HSE06 gives Hf2CuRh [P4/mmm, No. 123] (remark: without LO-TO splitting) a highest zone-center phonon of 155 cm⁻¹. HSE06 predicts that Sr2RuAlO6 [Fm-3m, No. 225] (+1.5% biaxial strain parallel to (001), zero out-of-plane strain) (remark: not the ground state) has a mean distance to the nearest neighbour of 2.090 Å, a shortest distance from Al to its first shell of neighbours of 1.902 Å and a longest distance from Al to its first shell of neighbours of 1.946 Å. PBEsol predicts that K3NaZn2Se4 [Cm, No. 8] has a hole mass (harmonic mean over directions) of 0.824 m_e, a shear modulus (Hill average) of 9.24 GPa, a Young's modulus (Hill average) of 24.65 GPa, a Poisson's ratio (Hill average) of 0.333 and a longitudinal speed of sound in a polycrystal of 3.228 km/s. r²SCAN gives Y2RuNiZn [Imm2, No. 44] (+1% (001) biaxial strain) a density of states within about 0.2 eV of the Fermi level of 0.647 states/eV per atom, an energy relative to the unstrained cell of 1.867 meV/atom and a mean in-plane stress, positive in tension of 1.422 GPa.